DFT results

V_O + N near the interface of m-HfO2(001) on amorphous SiO2 (2.5 Å from interface 1 in m-HfO2) was studied in DFT-HSE06 (remark: one site in one model; not checked against measurements), where its passivation reaction energy (negative if exothermic) exchanging atoms with N2 molecules (Fermi level at mid-gap of monoclinic HfO2) equals -0.55 eV and its passivation reaction energy (negative if exothermic) from NH3, releasing 3/2 H2 (Fermi level at mid-gap of monoclinic HfO2) equals 0.56 eV.